Computed values

With r²SCAN+U, at the ground state's structure, we obtain for monoclinic strontium lanthanum oxide (Sr3La4O9) (Cc, No. 9) an estimated depth of Ce³⁺'s 5d level below the conduction band of 0.49 eV.